Computed values

Within r2SCAN, YbPd₂As₂ in I4/mmm is found to have an ε2 at 3 eV excluding the intraband (Drude) term of 10 and an ε2 at 5 eV excluding the intraband (Drude) term of 6.5.
Within r2SCAN, Sr₂CaPd in Cmcm is found to have a real part of the relative permittivity at 633 nm of -7.4 and an imaginary dielectric function ε2(633 nm) of 6.6.